formula	case	method	remark	net growth per cycle (GPC) of Ir at 300 °C [atoms/nm²]	net growth per cycle (GPC) of Ir at 400 °C [atoms/nm²]
thermal atomic layer deposition of iridium on Ir(211) from iridium acetylacetonate (Ir(acac)3) and H2	doses: 10 Pa for 2 s then 100 Pa for 10 s, with 5 s purges, acac: acetylacetonate	a mean-field microkinetic model on r2SCAN+rVV10//rev-vdW-DF2 (worse than guessing on published processes)	this model missed its lab check; every site acts as a step edge in the model; the model has no sink for the precursor's carbon, so any that stays limits growth; self-limited growth	1.0	1.2